Compound	System	Functional	Remark	Result
free-standing (001) slab of polar orthorhombic (Pca21) HfO2 with 2 cation layers	polar axis along c, F⁻ added to the positive face and F substituted for O on the negative face, 1 of each per 26 Å² cell, face polarity as cut	r²SCAN+rVV10	not checked against measurements; the film left that phase as it relaxed, and what it became depends on the search	excess energy per surface area (mean of both faces, relative to the crystal and free HF and H2O at 0 K) 1.140 J/m²; energy relative to the bulk monoclinic (P21/c) phase and free HF and H2O at 0 K 976.9 meV per cation; vacuum level at the polarization's positive face minus that at its negative face 0.99 eV
a free-standing (001) film of 6 cation layers cut from polar orthorhombic (Pca21) ZrO2	polar axis c, in-plane lattice relaxed, with areas as cut, bare, faces named by its polarization as cut	r²SCAN+rVV10	not checked against measurements; the film left that phase as it relaxed, and what it became depends on the search	excess energy per surface area (mean of both faces, relative to the crystal) 1.221 J/m²; energy relative to the bulk monoclinic (P21/c) phase 373.9 meV per cation; vacuum level at the polarization's positive face minus that at its negative face 0.01 eV